Within r2SCAN+rVV10 with HSE06 band edges, a Ti2AlC (0001) contact on SiC (111)B [F-43m] (remark: this method failed a lab check: a barrier's change between two metals on one substrate) is found to have an n-type SBH of -0.141 eV and a p-type SBH of 2.36 eV. Within DFT (r2SCAN), PtGe2 in contact with CdSe (10-10) is found to have a specific interfacial energy of 0.986 J/m². Within r2SCAN+rVV10 with HSE06 band edges, Fm-3m SrF2(110) on Fd-3m Ge(110), fit 2 is found to have an E_v(SrF2) - E_v(Ge) of -6.90 eV and an E_c(SrF2) - E_c(Ge) of 1.50 eV. NiSi2 (110) on a CdTe (110) substrate was studied in r2SCAN+rVV10, where its minimum distance across the interface d_min equals 2.65 Å and its dipole potential step across the interface equals 0.280 eV. Within r2SCAN+rVV10, Ta2B (101) on a VH2 (111) substrate is found to have an ideal work of separation (W_sep) of 3.39 J/m², a minimum distance across the interface d_min of 1.88 Å and a junction contact potential of -0.862 eV. Within r2SCAN+rVV10, Ru (0001) on a BaWO4 (101) substrate (remark: this method failed a lab check: work of separation) is found to have an ideal work of separation (W_sep) of 0.641 J/m². Fm-3m Pt(111) on P-62m Pd2Si(11-21) was studied in r2SCAN+rVV10, where its ideal work of separation (W_sep) equals 3.89 J/m², its minimum distance across the interface d_min equals 2.34 Å and its junction contact potential equals 0.771 eV. Within r2SCAN+rVV10, IrAs3 (100) on a Sr3Ti2O7 (001) substrate is found to have an ideal work of separation (W_sep) of 0.795 J/m², a minimum distance across the interface d_min of 1.85 Å and a dipole potential step across the interface of 3.60 eV. Within DFT (r2SCAN), L12 ZrAl3 (Pm-3m) is found to have a mass per unit volume of 4.19 g/cm³, an energy above the lowest-energy combination of other phases of 24 meV per atom, an atomization energy per atom of 4.62 eV per atom and a DOS at the Fermi level of 0.42 per eV per atom. In the lab, ZrAl3 (tetragonal, I4/mmm) shows a density of 4.1 g/cm³. Cmcm SnSe(010) on P63/mmc MoSe2(0001) was studied in r2SCAN+rVV10, where its ideal work of separation (W_sep) equals 0.446 J/m², its minimum distance across the interface d_min equals 3.47 Å and its dipole potential step across the interface equals -0.225 eV. the V2C (110) (ζ-Fe2N structure)/Nb (110) interface was studied in r2SCAN+rVV10, where its separation work equals 4.62 J/m², its adhesion energy W_ad (capped at twice the metal's surface energy) equals 4.62 J/m², its equilibrium contact angle equals 30.2 ° and its interfacial spacing d equals 1.59 Å. Within DFT (r2SCAN), a-HfO2 covered by Ca3V (remark: a learned potential made the glass) is found to have a vacuum work function of the electrode cleaved from the insulator of 2.90 eV. Cd (0001) on a Nb5N6 (0001) substrate was studied in r2SCAN+rVV10, where its ideal work of separation (W_sep) equals 1.61 J/m², its minimum distance across the interface d_min equals 2.91 Å and its junction contact potential equals 0.333 eV. A15 W (110) on an InP (110) substrate was studied in r2SCAN+rVV10, where its minimum distance across the interface d_min equals 2.35 Å and its dipole potential step across the interface equals -0.730 eV. an Au (110) contact on La2TiO5 (100) was studied in r2SCAN+rVV10 with HSE06 band edges (remark: this method failed a lab check: a barrier's change between two metals on one substrate), where its n-type SBH equals 2.45 eV and its p-type SBH equals 2.65 eV. Within r2SCAN+rVV10, AlAs (110) on a Ba2CaWO6 (001) substrate is found to have an ideal work of separation (W_sep) of 1.28 J/m², a minimum distance across the interface d_min of 1.79 Å and a dipole potential step across the interface of 2.98 eV.